alpha-quartz silicon dioxide in P3₂21, (Zr_Si–Oᵢ) defect complex, charge state -2, C1 symmetry
functional: RPBE at r²SCAN's lattice
remark: further local modes may be missing
bond length r(O–Si) in the defect centre: 1.710 Å